First-principles data

Formula  Case  Method  Remark  net growth per cycle of rhodium at a deposition temperature of 400 °C [atoms/nm²]
thermal atomic layer deposition of Rh on Rh(211) using [RhCl(PF3)2]2 and O2  doses: 10 Pa for 2 s then 100 Pa for 10 s, with 5 s purges  a mean-field microkinetic model on rev-vdW-DF2 (worse than guessing on published processes)  this model missed its lab check; every site acts as a step edge in the model; saturation is unsure, as dense layers rebuild the surface; by-products leave only because the model's crowding weakens their binding; unlimited, CVD-like growth from an endless supply of gas, with solid RhO2 favoured  17